Computed values

DFT-LDA gives ordered In0.25Ga0.75Sb (R3m) a lowest optical phonon at the zone centre (negative if imaginary) of 31.52 cm⁻¹.
GGA-PBEsol gives KVCl6 (R-3) a formation energy of -1.30 eV per atom.
BEEF-vdW gives Ni2TaMg (Fm-3m) a density of states within about 0.2 eV of the Fermi level of 0.902 states/eV per atom, a mean Fermi velocity of 3.086 10⁵ m/s, a shear modulus (Hill average) of 61.69 GPa, a Young's modulus (Hill average) of 163.0 GPa, an elastic constant C11 of 208.2 GPa and an elastic constant C12 of 123.8 GPa.
GGA-PBEsol gives HfZn2Ga (F222) a volume of 16.3 Å³ per atom.
PET-MAD-S 1.6 (machine-learned potential) gives Li2GeSe3 (Imm2) a formation energy of -0.90 eV per atom.
r²SCAN predicts that Pt3K2Te4 (Fmmm) has a density of 7.036 g/cm³, a mean distance to the nearest neighbour of 2.835 Å, a lattice constant a of 6.614 Å, a lattice constant b of 12.50 Å, a lattice constant c of 13.40 Å and a mean distance from the K site to its 15 nearest neighbours of 3.895 Å.
r²SCAN gives Heusler AlRu2Ti (Fm-3m) a density of states within about 0.2 eV of the Fermi level of 0.881 states/eV per atom, a mean Fermi velocity of 3.471 10⁵ m/s, a Drude plasma energy (mean over directions) of 4.880 eV and a resistivity times mean free path, ρλ (mean over directions) of 8.260 10⁻¹⁶ Ω m².
GGA-PBEsol gives La4O4TeS (Cmmm) (+0.8% biaxial strain in the (100) plane) a volume of 20.7 Å³ per atom.